HSE06 gives Mg on Zn's site next to N on O's site in InGaZnO4 (space group P2/m) (with its cations ordered, on the O site with 2 Ga + 2 Zn neighbours at a mean 1.99 Å, net spin 1 μB at charge +2 and 0 μB at charge +1, in a metastable form at charge +1) (remark: one charge is never the lowest (negative U); the pair isn't bound at some charges; such energies were too low in their lab check) a classical (Franck-Condon) emission energy for radiative electron capture at charge +2 of 0.24 eV, a vertical photoionization energy for electron emission from charge state +1 of 2.83 eV, a vertical transition energy for radiative hole capture, initial charge state +1 of 0.19 eV and a vertical optical transition energy for hole ionization at q = +2 of 2.78 eV.

r2SCAN ΔSCF on r2SCAN+rVV10 geometries gives a C atom (bonded to 3 H and B) of intact adsorbed BMe3 on bare (010) surface of NiSi (space group Pnma, b < a and b < c) (coverage 0.89 × 10¹⁴ cm⁻²) (remark: not checked against measurements; the thin slab distorts; the surface is metastable, as it has a lower form) a core-level C 1s binding-energy shift (relative to C bonded to 3 H and B in gaseous BMe3, after adding the adsorbate-free surface's work function) of -1.48 eV, an initial-state part of the C 1s shift (relative to C bonded to 3 H and B in gaseous BMe3, after adding the adsorbate-free surface's work function) of 0.87 eV and a final-state (screening) part of the C 1s shift (relative to C bonded to 3 H and B in gaseous BMe3, after adding the adsorbate-free surface's work function) of -2.35 eV.

r²SCAN predicts that an H atom (neighbours Zn at 1.59 Å (which has 3 O), Zn at 1.72 Å (3 O); nearest O at 2.42 and 2.46 Å) at interstitial H (charge -1; as H on metal; nearest metals Zn at 1.6 Å, Zn at 1.7 Å, In at 3.0 Å, Zn at 3.0 Å and In at 3.1 Å) in amorphous In-Zn-O with In:Zn = 1:3 (remark: such values missed their lab check, which had only other elements; a learned potential made the glass; the structure isn't a minimum in HSE06; usually not the lowest form at this charge; the sign means little, as η is near 1) has a ²H quadrupolar coupling constant (C_Q) of 0.048 MHz and an EFG tensor asymmetry of 0.93.

HSE06 predicts that a Si dangling bond (backed by three C) with N in place of the Si near the interface of SiO2 on the polar faces of 4H-SiC (model 3) (0.7 Å from the SiO2/4H-SiC(0001) Si-face interface (interface 1), on the 4H-SiC side) (remark: one site in one model; the defect moves or rebonds away from this site) has a spin-only total magnetic moment of the supercell, charge state +2 of 0.00 μB, a length of the shortest bond formed by the N atom, with C, charge state +2 of 1.340 angstrom and a net atomic charge on the N atom from IAO population analysis, charge state +2 of 0.04 e.

rev-vdW-DF2 predicts that the reaction SiH3Cl* → SiH3* + Cl* on Ni-terminated δ-Ni2Si(100) (axes b < a < c) precovered with 2.9 PF3 per nm² (supercell area of 1.05 nm²) (remark: this method missed its lab check on clean surfaces' barriers; an adsorbed state may be short-lived; it may split as it lands; the barrier may be too high, as the path starts above the reactants' lowest state; the layer rearranges into a higher form than its reference, and a lower one may exist) has an activation energy (Ea) relative to the adsorbed reactant state of 0.64 eV.

r²SCAN predicts that an In atom (bonded to 5 O at 2.03 to 2.27 Å) in amorphous In-Ga-Zn oxide (In:Ga:Zn = 3:1:1) (defect-free, quenched sample 5) (remark: such values missed their lab check, which had only other elements; a learned potential made the glass) has a ¹¹⁵In NQCC (C_Q) of -216 MHz and an EFG tensor asymmetry of 0.66.

r2SCAN+rVV10 on r2SCAN geometries gives an added Sb atom in a-Al2O3 (charge state q = +1, electron chemical potential at midgap, average over the cells' most stable sites) (remark: not checked against measurements; a learned potential made the glass) a solution energy relative to an isolated Sb atom of -0.28 eV.

HSE06 predicts that As on Ge's site next to interstitial H in rutile GeO2 (space group P42/mnm) (charge +1, spin 1/2, about C1 symmetry, nucleus: Ge with 6 O at 1.85 to 1.91 Å, 3.41 Å from the atom with the most spin) (remark: this charge is never the stable one; the isotropic part lacks core polarization) has an isotropic ⁷³Ge hyperfine constant of -15.3 MHz and a ⁷³Ge dipolar hyperfine constant T (A∥ = a_iso + 2T) of -0.38 MHz.

harmonic transition-state theory on r2SCAN+rVV10//rev-vdW-DF2 gives the elementary step *CH3CH(CH3)OH → *CH3CH(CH2)OH + *H on Ir(111) in the presence of 1.9 adsorbed MeCp per nm² (supercell area of 1.61 nm²) (remark: the same calculation in rev-vdW-DF2 missed its lab check on clean surfaces' barriers; any barrier to entering the layer is left out; may be too fast, as any rise to the separated fragments isn't counted) a log10 of the unblocked reaction probability per gas-surface encounter at 300 °C (no blocking by the layer) of -2.8.

LAK on r2SCAN geometries gives an O atom (bonded to 1 In, 1 Ga and 2 Zn; 3.76 Å from the defect) at interstitial H (charge -1; as a hydroxyl; nearest metals Zn at 2.3 Å, In at 2.5 Å, Ga at 2.8 Å, In at 3.0 Å and Zn at 3.2 Å) in amorphous In-Ga-Zn-O (In:Ga:Zn = 5:1:6) (remark: such values missed their lab check; a learned potential made the glass; it may ionize in a larger cell; metals trap two of the electrons, and in HSE06 such forms are almost never as stable as charge +1; includes a lasting rearrangement of the glass; the sign means little, as η is near 1) a ¹⁷O quadrupole coupling C_Q (eQV_zz/h) of -1.94 MHz.

HSE06 on r2SCAN geometries gives an O atom (bonded to 1 Ga and 2 Zn at 1.81 to 1.98 Å) (the higher in coupling of 2 such) in amorphous Ga-Zn oxide (Ga:Zn = 1:2) (defect-free, quenched sample 4) (remark: such values missed their lab check; a learned potential made the glass) a ¹⁷O quadrupole coupling C_Q (eQV_zz/h) of 5.38 MHz.

HISS gives V_O in amorphous In-Hf-O (In:Hf = 5:1 at. ratio) (site-averaged, EF at the CBM, relative to ½O2) (remark: a learned potential made the glass; not checked against measurements) an E^f (q = +2) of 3.58 eV.